compound  case  method  remark  single-point removal energy of neutral HfF5 with no geometry optimization [eV]
rearranged form of amorphous HfO2 with F, then modified (added HF: 1.7 per nm²)  recoil ejection of HfF5 from the surface, kick along the outward normal to the group HfF5 as a whole with ligands that it shared with its neighbours, which has 1 Hf-O and 4 F-Hf bonds to the surface and whose Hf lies 1.84 Å below the highest atom, 1.19 nm² cell at 0 K  RPBE on r2SCAN geometries  not checked against measurements; a learned potential made the glass  11.45